DFT results

At the HSE06 level, Ta2VMo3 (R-3m) shows an electronic DOS in a window of about ±0.4 eV centered on the Fermi energy of 0.502 states/eV per atom.

According to r2SCAN+D3(BJ), TaNb3Ru (Cm) has an electronic DOS in a window of about ±0.4 eV centered on the Fermi energy of 0.650 states/eV per atom.

According to r2SCAN, ZrTaCo4 (F-43m) has a lattice parameter a of 6.845 Å.

According to MACE-MPA-0 (machine-learned potential), Ti4Co3Pt (C2/m) (remark: doubtful) has a volume per atom of 14 Å³ per atom.